DFT results

Pb$_{2}$GeO$_{4}$ in P4$_{2}$/mbc
functional: r²SCAN
density: 8.40 g/cm^3
formation energy ΔE$_{cp}$ relative to the most competing phases: 43 meV per atom
cohesion energy: 4.48 eV/atom

Ti2Ni2Pt in I4/mmm
functional: r²SCAN
density: 9.99 g/cm^3
cohesion energy: 5.53 eV/atom
DOS at the Fermi level: 0.513 per eV per atom

AcCu in P6$_{3}$/mmc
functional: r2SCAN+rVV10
density: 8.06 g/cm^3
cohesion energy: 4.09 eV/atom

C₄ScTaW₂ in No. 166
functional: r²SCAN
density: 12.20 g/cm^3
formation energy ΔE$_{cp}$ relative to the most competing phases: 143 meV per atom
cohesion energy: 7.66 eV/atom
DOS at the Fermi level: 0.26 per eV per atom

CsZr$_{3}$Te$_{2}$ in P4/nmm
functional: r2SCAN+rVV10
density: 4.76 g/cm^3
formation energy ΔE$_{cp}$ relative to the most competing phases: 71 meV per atom
cohesion energy: 4.75 eV/atom
DOS at the Fermi level: 0.53 per eV per atom

Rb$_{13}$Ag$_{2}$P$_{5}$ in P6$_{3}$/mmc
functional: r2SCAN+rVV10
density: 3.36 g/cm^3
formation energy ΔE$_{cp}$ relative to the most competing phases: 0 meV per atom
cohesion energy: 2.09 eV/atom

Cs2PdTl2 in I4/mmm
functional: optB86b-vdW
density: 7.09 g/cm^3
formation energy ΔE$_{cp}$ relative to the most competing phases: 74 meV per atom
DOS at the Fermi level: 0.74 per eV per atom

Mg3CdB16 in Pm
functional: r2SCAN+rVV10
density: 3.29 g/cm^3
formation energy ΔE$_{cp}$ relative to the most competing phases: 77 meV per atom
cohesion energy: 5.46 eV/atom

Ba2YCu3O6 in P4/mmm
functional: r²SCAN
density: 6.14 g/cm^3
formation energy ΔE$_{cp}$ relative to the most competing phases: 88 meV per atom
cohesion energy: 5.12 eV/atom
DOS at the Fermi level: 0.29 per eV per atom
experimental value: Ba2YCu3O6 (tetragonal oxygen-defect perovskite, P4/mmm): density 6.19 g/cm³ (single crystal, X-ray density from cell, single-crystal X-ray diffraction)

Sr$_{2}$Sc$_{7}$Hf$_{2}$In$_{3}$C$_{2}$O$_{2}$N in P4mm
functional: r²SCAN
density: 5.74 g/cm^3
cohesion energy: 5.42 eV/atom
DOS at the Fermi level: 0.448 per eV per atom

HfNi$_{12}$In$_{2}$Ga$_{13}$ in I-4m2
functional: r2SCAN+rVV10
density: 8.70 g/cm^3
formation energy ΔE$_{cp}$ relative to the most competing phases: 98 meV per atom
cohesion energy: 4.28 eV/atom
DOS at the Fermi level: 0.40 per eV per atom

CsZr$_{10}$O$_{4}$N$_{8}$ in P2$_{1}$/m
functional: r²SCAN
density: 6.29 g/cm^3
formation energy ΔE$_{cp}$ relative to the most competing phases: 27 meV per atom
cohesion energy: 6.97 eV/atom
DOS at the Fermi level: 0.14 per eV per atom

Be$_{3}$Zn$_{5}$As$_{4}$I$_{4}$ in P1
functional: r2SCAN+rVV10
density: 4.88 g/cm^3
formation energy ΔE$_{cp}$ relative to the most competing phases: 44 meV per atom
cohesion energy: 2.72 eV/atom

RbBa$_{16}$V$_{7}$I$_{48}$ in P-1
functional: r2SCAN+U+rVV10
density: 5.03 g/cm^3
formation energy ΔE$_{cp}$ relative to the most competing phases: 27 meV per atom
DOS at the Fermi level: 0.26 per eV per atom

Cu2NiMn3O8 in P4332
functional: r2SCAN+U
density: 5.59 g/cm^3
formation energy ΔE$_{cp}$ relative to the most competing phases: 2 meV per atom

Sc2AsS in P63/mmc
functional: r²SCAN
density: 4.24 g/cm^3
formation energy ΔE$_{cp}$ relative to the most competing phases: 37 meV per atom
cohesion energy: 5.31 eV/atom
DOS at the Fermi level: 0.55 per eV per atom